DFT results

Ta3Pd2 (I4/mmm, no. 139)
functional: r2SCAN
lowest zone-center optical phonon frequency (negative if imaginary): 100.5 cm⁻¹

YMoN3 (Pmc21, no. 26)
functional: r2SCAN
lowest zone-center optical phonon frequency (negative if imaginary): 100.8 cm⁻¹

BiSb3Se6 (Pm)
functional: rVV10
lowest zone-center optical phonon frequency (negative if imaginary): 41.17 cm⁻¹

AgAlO2 (Pna21), +4.5% uniaxial strain along [001]
functional: r2SCAN
lowest zone-center optical phonon frequency (negative if imaginary): 51.04 cm⁻¹
average ε∞: 3.920
orientationally averaged refractive index in the long-wavelength limit: 1.980

LaBiGa2O6 (Imm2, no. 44), in the LaBiAl2O6 lattice
functional: r2SCAN
lowest zone-center optical phonon frequency (negative if imaginary): 41.78 cm⁻¹
average ε∞: 5.349
orientationally averaged refractive index in the long-wavelength limit: 2.313

Hf3B4 (Immm, no. 71)
functional: PET-OMat-S (machine-learned potential)
lowest zone-center optical phonon frequency (negative if imaginary): 139.6 cm⁻¹

Ba2TcH7 (Cm)
functional: HISS+SOC
lowest zone-center optical phonon frequency (negative if imaginary): 42.42 cm⁻¹

W4Mo3 (R3m, no. 160)
functional: EAM (force field)
lowest zone-center optical phonon frequency (negative if imaginary): 137.6 cm⁻¹